Simulation summary

formula  symmetry  system  theory  remark  result
decomposition of chemisorbed or physisorbed CH3CH(CH3)NCCHNC(CH)CH3 to surface-bound CH3CH(CH3)NCCHNC(C)CH3 and H on Al/Co-terminated CoAl(110)  -  -  optB88-vdW//rev-vdW-DF2  the same calculation in rev-vdW-DF2 missed its lab check; the program warned about an electronic state  activation barrier from the adsorbed reactant 0.76 eV
the gas-phase dissociative electron attachment e⁻ + CrF5 → CrF4⁻ + F  -  -  B2GP-PLYP-D3(BJ)//ωB97X-D3(BJ)  not checked against measurements  thermochemical threshold energy at 0 K -1.80 eV
aqueous conversion of [Co(H2PO2)(H2O)5]⁺ (octahedral, quartet, ligand bound by 1 O) to [Co(H2PO2)(H2O)4]⁺ (trigonal bipyramidal, quartet, ligand bound by 1 O)  -  balanced by liquid water; ligand, in any protonation state: hypophosphite  PBE0-D3(BJ)/SMD//B3LYP-D4 with no outer waters  not checked against measurements  standard Gibbs energy change at 25 °C 17.2 kJ/mol
Mo  Im-3m  free-standing 0.79 nm diameter [110] nanowire, 14 atoms per repeat  r2SCAN meta-GGA  not checked against measurements; magnetic here, unlike the bulk, perhaps spuriously  excess energy over the bulk crystal (0 K) 1.643 eV/atom; excess energy per nominal surface area (0 K) 3.32 J/m²
reaction cyclo[C(CHCH3)CHCHCHCH]* → cyclo[C(CH)CHCHCHCH]* + CH3* on Ni-terminated δ-Ni2Si(100) (axes b < a < c)  -  -  rev-vdW-DF2  not checked against measurements  reaction energy (each species adsorbed separately) 0.74 eV
In-site Ge complexed with added H near the boundary between amorphous Al2O3 and the (001) face of bixbyite In2O3  -  in bixbyite In2O3, 3.7 Å from interface 1  r2SCAN meta-GGA  one site in one model; this method missed its lab check  O-H bond length (charge state +2) 0.979 Å; harmonic O-H stretch wavenumber (charge state +2) 3446 cm-1; anharmonic O-H stretch wavenumber (charge state +2) 3200 cm-1; harmonic O-D stretch wavenumber (charge state +2) 2509 cm-1; anharmonic O-D stretch wavenumber (charge state +2) 2378 cm-1
In2O3:Ge (Ia-3, 6.25% of In sites, [Ge] = 1.9×10²¹ cm⁻³)  -  neutral impurity under periodic boundary conditions, site surrounded by 6 O, site-symmetry group -3, cell held at the undoped r2SCAN lattice, without spin-orbit coupling  TASK on r2SCAN geometries  not checked against measurements; another form is close in energy, and other methods may prefer it  shift on doping of the lowest level into which the valence band edge splits -0.080 eV; spectral weight of the lowest level into which the valence band edge splits 14 %; shift on doping of the second-lowest level into which the valence band edge splits -0.020 eV; spectral weight of the second-lowest level into which the valence band edge splits 71 %
amorphous ternary oxide containing gallium and zinc in a mole ratio of 5 to 1  -  O atom (neighbours Ga at 1.90 Å (which has 4 O), Ga at 1.90 Å (5 O), Ga at 2.12 Å (5 O), Zn at 2.14 Å (4 O); 3.09 Å from the defect) at an O vacancy (charge +2; the missing O was bonded to 3 Ga and 1 Zn; nearest metals Ga at 2.1 Å, Ga at 2.3 Å, Ga at 2.8 Å, Zn at 2.9 Å and Ga at 3.1 Å)  r2SCAN meta-GGA  such values missed their lab check; a learned potential made the glass; includes a lasting rearrangement of the glass  quadrupole coupling C_Q of ¹⁷O 3.65 MHz; field-gradient asymmetry η 0.55